{"formula": "monoclinic Br5PmPu", "sg": "P2_1/m, No. 11", "xc": "HSE06", "remark": "4f levels left out", "calculated energy gap [eV]": 0.6}
{"formula": "tetragonal C8N8Ni2W", "sg": "I4/mcm, No. 140", "xc": "HSE06", "calculated energy gap [eV]": 2.5}